Formula, Space group, Case, Functional, Workfunction [eV]
NbMo, "Cmmm, orthorhombic", "(100)-oriented surface, d_slab = 6.4 Å", AM05, 3.19